crystal; space group; system; theory; calculated E_gap [eV]
MnCo2Ni; I-4m2; -; DFT (r2SCAN); 0.00
monoclinic Ba3In2As2P2; Cm, no. 8; (001) biaxial strain, ε = +1.5%; evGW@r2SCAN; 0.85
tetragonal Rb2TeO2F4; I4/m, no. 87; ε_[100] = -0.75%, uniaxial; DD-r2SCANH; 8.72
BaSrTi2Sn4O12; I4mm; +1% biaxial strain in the (001) plane; hybrid DFT (HSE06); 2.47
cubic InGaSe2; Fd-3m, no. 227; -; DFT (r2SCAN); 0.00
rhombohedral Ta3WO6; R3, no. 146; -; TM; 0.00
monoclinic RuAsSe; P21, no. 4; (001) biaxial strain, ε∥ = +3%, ε⊥ = 0; DFT (PBEsol); 0.71
monoclinic Co2Pt2Ni3; Cm, no. 8; -; HISS; 0.00